First-principles data

We ran HSE06 hybrid DFT on Ni6PtPd3 [No. 8] (ordered, space group Cm, 41% unlike pairs) (remark: doubtful: it includes the strain energy of another functional's geometry) and found that its energy relative to the Pm ordering with 54% unlike pairs is -10.90 meV atom⁻¹.